Simulation summary

Task: estimate the GGA-PBEsol result for the band of the Ge-S stretch of SH bonded to Ge (2 modes per cell) at the reacting site after the step S-H* + Hf(NMe2)4 → S-Hf(NMe2)3* + HNMe2 on (SH + H)/Ge(100)-(2×1) with one pair on every dimer and all pairs oriented alike along the row (lateral cell size 1.3 nm²) (remark: the product may have lower forms).
Answer: intensity-weighted centroid of the harmonic frequencies 364 cm⁻¹